{"formula": "C8H9NSe", "sg": "P-1, #2", "case": "(001)-plane biaxial strain: +1.5%, cell clamped out of plane", "xc": "PET-OMat-S+D3(BJ) (machine-learned potential)", "remark": "doubtful: the cell isn't fully relaxed", "ΔE vs. the undeformed cell [meV atom⁻¹]": 0.397, "mean biaxial stress (tension positive) [GPa]": 0.325}
{"formula": "HfS5", "sg": "Cmcm, #63", "xc": "mTASK", "calculated energy band gap [eV]": 0.00}
{"formula": "NaGaTe2", "sg": "P-4m2, #115", "case": "lattice parameters set to AgGaTe2 values", "xc": "WC", "calculated minimum direct band gap [eV]": 0.462}
{"formula": "Sn8Pb", "sg": "I4/mmm, #139", "xc": "DFT (r2SCAN)", "ρ_calc [g/cc]": 7.679, "average nearest-neighbor distance [Å]": 3.346, "average distance from the Sn site to its 12 nearest neighbors [Å]": 3.396}
{"formula": "Zr2Co2Sn", "sg": "P4/mbm, #127", "xc": "DFT (PBEsol)", "DOS within ~0.2 eV of EF [states/eV per atom]": 0.807}
{"formula": "CuNbN2", "sg": "R-3m, #166", "xc": "PBEsol+DMFT", "largest lasting magnetic moment of any d shell in the paramagnetic regime [Bohr magnetons]": 0.000, "largest instantaneous d-shell moment m_inst [Bohr magnetons]": 1.481}
{"formula": "Pt7Ag", "sg": "Fm-3m, #225", "xc": "r2SCAN+rVV10", "average volume per atom [Å^3/atom]": 15.2}
{"formula": "Ga5N2PAs2", "sg": "R3m, #160", "case": "(0001) biaxial strain, ε = -2.4%", "xc": "DFT (r2SCAN)", "strain perpendicular to the (0001) plane [%]": 1.193}
{"formula": "Hf3ZrNi4Ga2Sb2", "sg": "C2, #5", "case": "+2.4% [001] uniaxial strain, lateral dimensions fixed", "xc": "hybrid DFT (HSE06)", "average nearest-neighbor distance [Å]": 2.564, "minimum first-shell coordination distance d_min of Sb [Å]": 2.582, "largest Sb–ligand distance in the first coordination shell [Å]": 2.600}
{"formula": "BaNbP2O8", "sg": "P-3m1, #164", "xc": "MS-B86bl", "DOS within ~0.4 eV of EF [states/eV per atom]": 0.374}
{"formula": "Pb2CdSeO6", "sg": "Fm-3m, #225", "xc": "hybrid DFT (HSE06)", "formation energy [eV/atom]": -0.85}
{"formula": "HfZr3STe7", "sg": "P3m1", "case": "+1.6% biaxial strain in the (0001) plane", "xc": "HSE06+D3(BJ)", "calculated energy band gap [eV]": 0.00}
{"formula": "HfAu4", "sg": "I4/mmm, #139", "case": "lattice parameters set to NbAu4 values", "xc": "AM05", "DOS within ~0.2 eV of EF [states/eV per atom]": 0.525}
{"formula": "NbMo3S7Se", "sg": "P3m1, #156", "xc": "DFT-LDA", "DOS within ~0.4 eV of EF [states/eV per atom]": 0.208}
{"formula": "InNi5", "sg": "P-62m, #189", "xc": "DFT (PBEsol)", "magnetic moment per atom [μB/atom]": 0.22}
{"formula": "RhPdBi", "sg": "P4/nmm, #129", "xc": "DFT (PBEsol)", "formation energy [eV/atom]": -0.15}
{"formula": "Ru2NiAgAl6", "sg": "Amm2, #38", "xc": "HISS", "average volume per atom [Å^3/atom]": 13.7}
{"formula": "Ta3Co7MoAl", "sg": "P3m1, #156", "xc": "HSEsol", "calculated energy band gap [eV]": 0.00}
{"formula": "InAlPAs", "sg": "P3m1, #156", "xc": "GW (G₀W₀@PBE)", "calculated energy band gap [eV]": 1.90}
{"formula": "Ca3MgMo4O16", "sg": "C2, #5", "xc": "TASK", "calculated minimum direct band gap [eV]": 3.475}
{"formula": "CuO", "sg": "Cmce, #64", "xc": "r2SCAN+rVV10", "largest O–ligand distance in the first coordination shell [Å]": 1.965}
{"formula": "Li3PSe4", "sg": "Pmn21, #31", "case": "(010) biaxial strain, ε = -2.4%", "xc": "DFT (r2SCAN)", "remark": "doubtful", "mh* (harmonic average over directions) [m_e]": 1.392}
{"formula": "PtPd3Co4", "sg": "I4/mmm, #139", "xc": "EAM (force field)", "C44 [GPa]": 97.98, "Hill-averaged Poisson ratio": 0.356, "longitudinal wave speed cL in a polycrystal [km s⁻¹]": 4.934, "polycrystalline transverse sound velocity [km s⁻¹]": 2.334, "Debye temperature from elastic constants [K]": 332.0}
{"formula": "pyrite-type PbO2", "sg": "Pa-3, #205", "case": "+3% [111] uniaxial strain, lateral dimensions fixed", "xc": "hybrid DFT (HSE06)", "calculated energy band gap [eV]": 0.00, "experiment": "unstrained PbO2 (β, P42/mnm): optical gap 1.7 eV"}